the aqueous reaction HF + Si(NH2)3(NHSiF3) → SiF4 + Si(NH2)4, undissociated molecules at 1 mol/L in pure water, no explicit solvent by LC-ωPBE-D3(BJ)/SMD//B3LYP-D4 (remark: checked against only a few measurements; the continuum hydrates HF too weakly) => Gibbs energy of reaction at 25 °C -23.5 kJ/mol
bare TiN(111), ending in Ti, Ru atom (bonded to 3 Ti of the surface) of reacted RuO4 (split into Ru (on Ti) and 4 × O (on Ti)), coverage 1.08 per nm² by PBEsol ΔSCF on r2SCAN+rVV10 geometries (remark: not checked against measurements; other products may be lower; less sure for a transition metal in a compound) => core-level Ru 3d5/2 binding-energy shift (relative to Ru bonded to 4 O in gaseous RuO4, after adding the adsorbate-free surface's work function) -11.35 eV
(110)-oriented CuCl surface, reaction Cu* + Cl* + C2H6(g) → Cu vacancy + Cu(C2H5)(g) + HCl(g) at a top Cu atom (originally bonded to 3 Cl), surface area of 1.60 nm² per cell by ωB97M-V//r2SCAN+rVV10 (remark: r2SCAN+rVV10 missed its lab check on which materials etch; the whole slab distorted, so it may not be the real surface) => overall reaction energy per atom removed 4.39 eV
cubic gallium monophosphide, substitutional bromine on the phosphorus site by r2SCAN with HSE06 band edges => transition level above valence band (+2/+1) 1.55 eV, transition level below conduction band (+2/+1) 0.70 eV, transition level above valence band (+1/0) 1.90 eV, transition level below conduction band (+1/0) 0.36 eV
a single Mo adatom on bare InAs(110) by r2SCAN+rVV10 (remark: this method missed its lab check on metal adatoms; functionals disagree on its spin; one such structure, met by chance) => adsorption energy from the free atom, once it has entered or rearranged the surface -3.179 eV
elementary step Ru(acac)2(CO)$_{2}$(ads) → Ru(CH$_{3}$C(O)CHC(CH$_{2}$)O)(acac)(CO)$_{2}$(ads) + H(ads) on CH$_{3}$-precovered Ru(10$\bar{1}$5) (4.1 CH$_{3}$/nm²), 1.69 nm² cell, acac: acetylacetonate by harmonic transition-state theory on RPBE//rev-vdW-DF2 (remark: may be too fast, as any rise to the separated fragments isn't counted; the reactant is unbound in this method, so this means little) => log10 of the forward rate constant in s⁻¹ (200 °C) -2.3, log10 of the forward rate constant in s⁻¹ (300 °C) 0.2, log10 of the forward rate constant in s⁻¹ (400 °C) 2.0
bare Au(111) surface, ordered monolayer of the phosphonic acid C6H6F9O3P (R-PO(OH)2 → RPO3H* + ½ H2, R = 1H,1H,2H,2H-perfluorohexyl), packing density 3.43 molecules/nm², 1 per supercell by optB88-vdW on rev-vdW-DF2 geometries (remark: not checked against measurements; without the herringbone reconstruction) => reaction energy per molecule (from the uncoated surface and the gas, negative if favourable) -1.16 eV
bare θ-TaN(0001), ending in Ta, ordered monolayer of the carboxylic acid C13H26O2 (R-COOH → RCOO* + ½ H2, R = dodecyl), 5.38 molecules per nm², 2 per cell by rev-vdW-DF2 (remark: this kind of calculation missed its lab check; such changes were mostly too negative; a carboxylate has bent over, and binds through its carbon too) => change in work function on coating -1.69 eV
amorphous InGaZnO4 (cooled at 270 K/ps), O atom (bonded to 1 Ga and 2 Zn; to 1 Ga and 3 Zn without the defect; 2.72 Å from the defect) at an O vacancy with one H 3.6 Å away (charge -1; as H on metal; the missing O was bonded to 2 In and 1 Ga; the metals nearest to the vacant site are Zn at 1.5 Å, In at 1.9 Å, Zn at 2.1 Å, Zn at 2.6 Å and Ga at 3.0 Å) by HSE06 on r2SCAN geometries (remark: such values missed their lab check; a learned potential made the glass; metals trap two of the electrons, and in HSE06 such forms are almost never as stable as charge +1; includes a lasting rearrangement of the glass) => quadrupole coupling C_Q of ¹⁷O 5.53 MHz
a shorted capacitor of polar (Pca21) ZrO2 (001) between Nb(110) electrodes, 8 cation planes thick, bcc Nb strained to fit the film, abrupt single-domain model, polarization counted from cubic fluorite by TASK on r2SCAN+rVV10 geometries (remark: not checked against measurements) => out-of-plane electric field in the film (negative if it opposes the polarization) -1.6 MV/cm
the reaction Ir(acac)(CO)2* → Ir(CH3C(O)CC(CH3)O)(CO)2* + H* on Ir(211) precovered with 2.2 B per nm², 1.82 nm² cell, acac: acetylacetonate by r2SCAN+rVV10//rev-vdW-DF2 (remark: the same calculation in rev-vdW-DF2 missed its lab check on clean surfaces' barriers) => activation barrier from the adsorbed reactant 0.88 eV, energy of the transition state relative to the gas-phase reactant -3.13 eV
Ge:S (Fd-3m, 3.12 at.% substitutional, N_S = 1.4×10²¹ cm⁻³), neutral dopants in a periodic supercell, undoped r2SCAN lattice parameters, without SOC, CBM taken at L by HSE06 on r2SCAN geometries (remark: not checked against measurements; a negative gap means that bands overlap; its carriers are neither clearly free nor bound) => computed gap between the doped cell's filled and empty bands (at the sampled k-points) -0.199 eV
homogeneous gas reaction in which RuF5 and BCl3 swap ligands to yield RuClF4 and BCl2F by ωB97M-V//ωB97X-D3(BJ) (remark: not checked against measurements) => reaction enthalpy at 298 K -121.1 kJ/mol, Gibbs energy of reaction at 100 °C and 1 bar -123.4 kJ/mol, Gibbs energy of reaction at 200 °C and 1 bar -124.1 kJ/mol, Gibbs energy of reaction at 300 °C and 1 bar -124.6 kJ/mol, Gibbs energy of reaction at 400 °C and 1 bar -125.2 kJ/mol
reaction Ru(tmm)(CO)3(g) + Al(C2H5)3(g) → RuAl(s) + 5/2 CH3CCH(g) + 5/4 C2H4(g) + 3 CO(g) + 3 H2(g), tmm: trimethylenemethane by optB88-vdW//rev-vdW-DF2 (remark: this method missed its lab check, putting depositions too far uphill) => electronic reaction energy 7.28 eV, reaction free energy with each gas at 1 bar (200 °C) 1.17 eV, reaction free energy with each gas at 1 bar (300 °C) 0.09 eV, reaction free energy with each gas at 1 bar (400 °C) -0.98 eV
diplatinum silicide [I4/mmm], unsupported nanowire of diameter 0.65 nm with its axis along [110], made, 12-atom Pt$_{8}$Si$_{4}$ repeat unit by PBEsol on rescaled r2SCAN geometries (remark: not checked against measurements; partly reconstructed from the ideal cut) => excess energy over the bulk crystal (0 K) 1.123 eV/atom, excess energy per nominal surface area (0 K) 1.91 J/m²
hexagonal La2O3 [P-3m1], Si on La's site next to Y on La's site, charge +1, atom: O with 1 Si at 1.68 Å, 1 Y at 2.28 Å and 2 La at 2.46 to 2.47 Å, 1.7 Å from the defect by PBEsol ΔSCF on r2SCAN geometries (remark: such values missed their lab check) => core-level O 1s binding-energy shift (relative to the same site in the perfect crystal) 1.35 eV, core-level O 1s binding-energy shift (relative to the mean over O's sites in the perfect crystal) 1.48 eV